Computed values

SnSSe, sheet by HSE06@PBE → computed band gap 1.6 eV
Se (P3₁21) by PBE+D3(BJ) → Hill shear modulus 18.95 GPa, Young's modulus (Voigt–Reuss–Hill average) 46.25 GPa, ΔE (vs. P3221 phase) 0.00 meV per atom, polycrystalline Poisson's ratio ν (Hill average) 0.220 [lab value: shear modulus 9.2 GPa (hexagonal, 300 K, Voigt-Reuss-Hill average of measured single-crystal constants), Young's modulus 23.4 GPa (hexagonal, isotropic average from single-crystal elastic constants, ultrasonics), Poisson's ratio 0.27]
Ga₂SiO₅ (Pnma) by rSCAN → computed smallest valence-to-conduction band gap at the same k-point 3.867 eV
rutile SnO₂, at 8 gigapascals by PBE+D3(BJ) → K_0 221 GPa [lab value: SnO2 (P42/mnm) at ambient pressure: bulk modulus 205 GPa]
MoRh (R-3m), +2% biaxial strain in the (0001) plane by DFT (PBE) → mean atomic volume 15 Å3/atom
MnFe₃Pd₂Co₂ (P4mm) by DFT (PBE) → density of states within about 0.2 eV of the Fermi energy 0.598 states/eV per atom, spin polarisation near the Fermi level -47.77 %, highest spin moment of any atom 3.513 μB
Cu₃Co₂Ni (P3̄m1) by PET-OMat-S (machine-learned potential) → lowest optical phonon frequency at Γ (imaginary shown as negative) 97.35 cm⁻¹
Co2RuPtCu4 (P4mm) by SevenNet-0 (machine-learned potential) → Hill shear modulus 39.57 GPa, Young's modulus (Voigt–Reuss–Hill average) 110.1 GPa, second-order elastic constant C11 264.3 GPa, second-order elastic constant C12 121.4 GPa, second-order elastic constant C13 144.8 GPa, second-order elastic constant C33 182.7 GPa
Ca₂AsCl (P3m1) by DFT (PBEsol) → lowest optical phonon frequency at Γ (imaginary shown as negative) 88.87 cm⁻¹, direction-averaged optical dielectric constant 5.181, directionally averaged long-wavelength refractive index 2.276
RbMg₂AsSe (I4̄m2), under biaxial strain of -0.5% in the (001) plane by LDA (VWN) → computed band gap 0.5 eV
NiAgSe2S2 (P2/m) by PET-OMat-S (machine-learned potential) → heat of formation -0.1 eV atom⁻¹
C₇Si₅ (Cm) by AM05 → computed band gap 0.0 eV